1. Mn_5 on α-cristobalite SiO₂(101) with 4.9 F/nm², lowest form found, unreacted with the surface: GGA-PBEsol (remark: the same calculation in r2SCAN+rVV10 missed its lab check; a much lower form may have been missed; rests on an intact structure that is metastable against reacting with the surface; a cluster changed between flat and heaped in this method; the flat form may be barely stable, or a saddle; the flat form isn't level) binding energy per atom relative to isolated adatoms (positive = bound) 1.82 eV, adatom detachment energy (one atom, final state an isolated adatom) 3.38 eV, E_bind per atom, free-atom reference (positive = stable) 1.88 eV, E_frag (3 + 2 atoms, fragments adsorbed) 3.53 eV
2. alpha-aluminium oxide, C substitutional on Al, net spin 1 μB at charge -2 and 2 μB at charge -3: HSE06 (remark: one charge is never the lowest (negative U); the spin is unsure) (2-/3-) triple acceptor level above the valence band 5.94 eV, (2-/3-) triple acceptor level below the conduction band 2.18 eV
3. ZnTe (zinc telluride) in F-43m, no. 216, in shear on (111) along [11-2], other stresses relaxed: r²SCAN (remark: not checked against measurements; another distortion may set in much earlier) γ_eng at τ_peak 56 %
4. amorphous In-Zn oxide (In:Zn = 5:1), In atom (bonded to 6 O; 2.97 Å from the defect) at interstitial H (charge +1; as a hydroxyl; nearest metals Zn at 2.4 Å, In at 2.6 Å, In at 2.7 Å, In at 2.8 Å and Zn at 2.8 Å): r²SCAN (remark: not checked against measurements; a learned potential made the glass; without the cell's charged background, about 0.2 eV higher per unit of positive charge; with the core hole its sign may differ) initial-state ΔBE(In 1s) vs. the In mean in the defect-free film -0.21 eV, In 1s binding energy shift without final-state effects, relative to the same atom in the absence of the defect -0.11 eV
5. a free-standing (101) film of 6 cation layers cut from tetragonal (P42/nmc) ZrO2, indexed on a 3.6 × 3.6 × 5.2 Å cell, bare, doped with 1 N for O and 1 F for O per 45 Å² cell, dopants in the second cation layer: r2SCAN on r2SCAN+rVV10 geometries (remark: not checked against measurements) N solution energy with HF and NH₃ as sources and H₂O as sink 1.642 eV per N, dopant-induced shift in the vacuum-level step ΔE_vac (dopant side minus far side) -0.57 eV
6. chlorine incorporated in place of oxygen in an amorphous oxide of In, Ga and Zn in the atomic ratio 1:3:6, at an O site originally bonded to In at 2.12 Å, Zn at 2.15 Å, In at 2.29 Å, In at 2.41 Å: HISS (remark: a learned potential made the glass; not checked against measurements; one site in one model; includes a lasting rearrangement of the glass) Fermi level, counted upwards from the conduction band minimum, at which the ion takes two electrons and parts into a neutral O vacancy and a distant ion (charge +1) 0.63 eV
7. reaction Si2H6* → 2 SiH3* on Si-terminated tetragonal MoSi2(112) precovered with 3.6 (Cp) per nm², 1.65 nm² cell: r2SCAN+rVV10//rev-vdW-DF2 (remark: the same calculation in rev-vdW-DF2 missed its lab check on clean surfaces' barriers; the barrier may be too high, as the path starts above the reactants' lowest state; the layer rearranges into a higher form than its reference, and a lower one may exist; the search may have missed a lower arrangement of the layer) forward activation barrier from the adsorbed reactant 1.58 eV, E_TS relative to the gas-phase reactant 1.25 eV
8. MgO (magnesium monoxide), S substitutional on O, charge +1, spin 1/2, about D2h symmetry, nucleus: S with 6 Mg at 2.31 to 2.33 Å, part of the defect and with the most spin: DD-PBE0 on HSE06 geometries (remark: the isotropic part lacks core polarization) ³³S Fermi contact hyperfine coupling 4.54 MHz, ³³S anisotropic hf interaction constant b (A_parallel = a_iso + 2b) 60.4 MHz